formula, space group, system, expt., functional, remark, calculated band gap [eV]
Sn2Cd3Se3Te2, R3m, -, -, HSE06 hybrid DFT, -, 1.19
La8Sb2Te4SeS, C2/m, -, -, r2SCAN meta-GGA, -, 0.00
ferroelectric LiTaO3, -, +3.38% shear strain between [0001] and [11-20], unstrained LiTaO3 (R3c): band gap 4.7 eV, PBEsol0, -, 5.98
MgSc4Al5, P4/mmm, +3% biaxial strain in the (001) plane, -, r2SCAN meta-GGA, -, 0.00
MgGeAs2, I-42d, at 0.5 GPa, -, HSE06 hybrid DFT, -, 1.59
Ti4Ru6Bi2SbAs, Cm, -, -, TM, -, 0.36
Cr4Cu2CN, Pmm2, "+1.5% uniaxial strain along [001], other dimensions held", -, GGA-PBEsol, doubtful, 0.00
Gd2Co2B3C, P1, at 3 GPa, -, HSEsol, -, 0.00
Zn4Sb2S, I4/mmm, -, -, HSE06 hybrid DFT, -, 0.00
Ru2P2SeS, P-1, P-1 order with 36% unlike pairs, -, OFR2, -, 0.51
Zr2Mo2C3N, R-3m, -, -, HSE06 hybrid DFT, -, 0.00
Pb3ZnS2Se2, P3m1, -, -, HSE06@PBE, -, 1.57